Calculated properties

fragmentation Ta(CH₃)₂(NH)Cl₂(a) → Ta(CH₃)(NH)Cl₂(a) + CH₃(a) on (101̄1)-oriented ε-TaN with nitrogen termination
functional: rev-vdW-DF2
remark: a reactant or product has no intact minimum
d_TS(Ta-C), breaking bond: 2.76 Å
modulus of the imaginary harmonic frequency of the transition structure on a rigid slab: 498 cm^-1
Q_ads^TS (Bader, net): -1.09 e